Calculated properties

According to DFT-r2SCAN, rhombohedral GdLi₂IO₆ in R3̄ has a depth of the opposite-spin VBM below the overall VBM of 0.11 eV and a CBM offset between the two spin channels of 0.21 eV. According to r2SCAN+U, monoclinic CuSeO₄ in C2/c has a depth of the opposite-spin VBM below the overall VBM of 0.51 eV and a CBM offset between the two spin channels of 1.21 eV. At the r2SCAN+rVV10 level, monoclinic NpHCl₅ in C2/c shows a depth of the opposite-spin VBM below the overall VBM of 1.13 eV and a CBM offset between the two spin channels of 0.64 eV. According to DFT-r2SCAN, EuMg3SiN4 in I41/a has a depth of the opposite-spin VBM below the overall VBM of 2.61 eV and a CBM offset between the two spin channels of 0.24 eV. At the r2SCAN+U level, cubic VLiRb₂F₆ in Fm3̄m shows a depth of the opposite-spin VBM below the overall VBM of 3.24 eV and a CBM offset between the two spin channels of 1.24 eV. According to r2SCAN+U, rhombohedral MoVCr₂O₆ in R3 has a depth of the opposite-spin VBM below the overall VBM of 1.10 eV and a CBM offset between the two spin channels of 0.42 eV. According to DFT-r2SCAN, NaLiTcF6 in P-31c has a depth of the opposite-spin VBM below the overall VBM of 2.76 eV and a CBM offset between the two spin channels of 1.39 eV. According to r2SCAN+U, cubic PuCaCs₂Br₆ in Fm3̄m has a depth of the opposite-spin VBM below the overall VBM of 4.15 eV and a CBM offset between the two spin channels of 0.12 eV. At the r2SCAN+U level, rhombohedral Fe₃NbV₂P₆O₂₄ in R3 shows a depth of the opposite-spin VBM below the overall VBM of 0.32 eV and a CBM offset between the two spin channels of 0.22 eV. At the r2SCAN+U level, monoclinic PuIn₃Cl₆ in P2₁/c shows a depth of the opposite-spin VBM below the overall VBM of 0.37 eV and a CBM offset between the two spin channels of 1.05 eV. According to r2SCAN+rVV10, monoclinic PuH₂Cl₆ in C2/c has a depth of the opposite-spin VBM below the overall VBM of 0.34 eV and a CBM offset between the two spin channels of 1.13 eV. At the r2SCAN+U level, monoclinic MnSe₂O₆ in P2₁/c shows a depth of the opposite-spin VBM below the overall VBM of 0.24 eV and a CBM offset between the two spin channels of 0.89 eV. At the r2SCAN+U+rVV10 level, triclinic Fe₂CoRbBr₈ in P1 shows a depth of the opposite-spin VBM below the overall VBM of 0.40 eV and a CBM offset between the two spin channels of 1.11 eV. According to r2SCAN+U, triclinic V₂CaO₄ in P1 has a depth of the opposite-spin VBM below the overall VBM of 0.20 eV and a CBM offset between the two spin channels of 0.40 eV. At the r2SCAN+U level, monoclinic FeMg₃Si₂O₈ in P2₁/c shows a depth of the opposite-spin VBM below the overall VBM of 0.76 eV and a CBM offset between the two spin channels of 0.10 eV. According to r2SCAN+U, LiV3O(PO4)3 in P21/m has a depth of the opposite-spin VBM below the overall VBM of 1.79 eV and a CBM offset between the two spin channels of 0.91 eV.